DFT results

Fe2TiO5 [Cmcm]
functional: r2SCAN+U
shear modulus: 72.7 GPa
Young's modulus: 193 GPa
Poisson ratio: 0.33
density: 4.34 g/cm³
hydrostatic bulk modulus: 188 GPa
universal anisotropy index: 0.46
experiment: density 4.39 g/cm³ (pseudobrookite, mineral specific gravity)

Pd5Ag2Zn [I4/mmm]
functional: r²SCAN
absorption of a small sphere in water (400 to 700 nm): 21 μm²/μm³
absorption of a small sphere in water (700 to 1350 nm): 4.3 μm²/μm³

ScTaSbO6 [P42nm]
functional: r²SCAN
field gradient Vzz (Sc): 2.52 ×10²¹ V/m²
field gradient's asymmetry (Sc): 0.15
quadrupole coupling size (Sc): 13.4 MHz
highest NQR line (Sc): 2.87 MHz
field gradient Vzz (Ta): -19.7 ×10²¹ V/m²
field gradient's asymmetry (Ta): 0.46

Cr(SeO3)2 [P21/c]
functional: r2SCAN+U
nearest neighbours (Se–O): 1.71 Å
nearest neighbours (Cr–O): 1.89 Å

Mg2Au8Zn [Immm]
functional: r²SCAN
volume: 17.5 Å³ per atom

Zr4Fe4Si7 [I4/mmm]
functional: r²SCAN
interband ε2 (3 eV): 15
interband ε2 (5 eV): 12

PdRh2S4 [Fd-3m]
functional: r²SCAN
states at the Fermi level per eV per atom of its element (Pd 4d): 1.01
states at the Fermi level per eV per atom of its element (Rh 4d): 0.56
states at the Fermi level per eV per atom of its element (S 3p): 0.51

double perovskite La2CoFeO6 [R-3]
functional: HSE06
theoretical least direct gap: 3.50 eV

Ca3Pt3Ga8 [C2/m]
functional: r²SCAN
plasma frequency: 3.67 eV
rms Fermi velocity: 5.33 ×10⁵ m/s
resistivity times mean free path: 21.6 ×10⁻¹⁶ Ω m²
lowest plasma frequency: 2.55 eV
highest plasma frequency: 4.85 eV
resistivity times mean free path along best axis: 12.5 ×10⁻¹⁶ Ω m²

CuAsSe2 [Pna21]
functional: r²SCAN
electron density of states mass: 0.92 m_e
effective density of conduction states at 300 K: 2.2e+19 per cm³
distance to the next conduction band: 0.74 eV
hole mass: 0.99 m_e
hole density of states mass: 1.8 m_e
effective density of valence states at 300 K: 5.9e+19 per cm³

K3RhF6 [C2/m]
functional: r²SCAN
electrons per atom (filled shells, K 3p): 6.0
band centre from the valence band top (filled shells, K 3p): -12.30 eV
electrons per atom (filled shells, Rh 4d): 7.1
band centre from the valence band top (filled shells, Rh 4d): -1.76 eV
electrons per atom (filled shells, F 2p): 5.7
band centre from the valence band top (filled shells, F 2p): -4.01 eV

Cs2CuAmBr6 [Fm-3m]
functional: r2SCAN+rVV10
states at the Fermi level: 0.40 per eV per atom

EuGa2As2O7 [R32]
functional: r2SCAN+SOC
spin magnetisation: 0.42 T

CaAu2Sn [Fm-3m]
functional: r²SCAN
states at the Fermi level: 0.34 per eV per atom

CoP2O7 [P-1]
functional: r2SCAN+U shifted to the HSE06 gap
refractive index at 589 nm (at 28° from b): 2.31
refractive index at 589 nm (at 23° from c): 2.50
refractive index at 589 nm (at 22° from a): 2.66

CsKRuF6 [Cm]
functional: r²SCAN
volume: 17.2 Å³ per atom

Ac2PuTe3 [Immm]
functional: r2SCAN+rVV10
sizes of spin moments (with spin-orbit coupling, Pu): 5.23 μB

Sc2Co2Ge [Immm]
functional: r²SCAN
plasma frequency: 3.27 eV
rms Fermi velocity: 4.29 ×10⁵ m/s
resistivity times mean free path: 22.4 ×10⁻¹⁶ Ω m²
lowest plasma frequency: 1.82 eV
highest plasma frequency: 4.92 eV
resistivity times mean free path along best axis: 10.9 ×10⁻¹⁶ Ω m²

Y4NS3 [I4/mmm]
functional: r²SCAN
electrons per atom (filled shells, Y 4d): 1.8
band centre from the Fermi level (filled shells, Y 4d): -3.62 eV
electrons per atom (filled shells, N 2p): 4.1
band centre from the Fermi level (filled shells, N 2p): -3.69 eV
electrons per atom (filled shells, S 3p): 4.6
band centre from the Fermi level (filled shells, S 3p): -5.59 eV

La6CO5 [C2/m]
functional: r²SCAN
shear modulus: 65.1 GPa
Young's modulus: 167 GPa
Poisson ratio: 0.28
density: 7.23 g/cm³
hydrostatic bulk modulus: 126 GPa
universal anisotropy index: 0.28

CsAg2BiCl6 [R3]
functional: r2SCAN shifted to the HSE06 gap+SOC
onset of direct absorption at 1 per μm: 2.98 eV
theoretical onset above band gap: 0.03 eV
onset of direct absorption at 10 per μm: 3.75 eV
direct absorption at 589 nm: 0.00 per μm
efficiency of an ideal solar cell 0.5 μm thick by direct absorption: 4.7 %

CaPdZn [P-62m]
functional: r²SCAN
electrons per atom (filled shells, Pd 4d): 9.7
band centre from the Fermi level (filled shells, Pd 4d): -3.13 eV
electrons per atom (filled shells, Zn 3d): 10
band centre from the Fermi level (filled shells, Zn 3d): -7.28 eV

CaIrZn [Imma]
functional: r²SCAN
field gradient Vzz (Ca): -1.15 ×10²¹ V/m²
field gradient's asymmetry (Ca): 0.72
quadrupole coupling size (Ca): 1.14 MHz
highest NQR line (Ca): 0.230 MHz
field gradient Vzz (Zn): 9.18 ×10²¹ V/m²
field gradient's asymmetry (Zn): 0.99

Ti5SiB2 [I4/mcm]
functional: r²SCAN
magnetisation: 0.45 T
spin polarisation at Fermi level: -26 %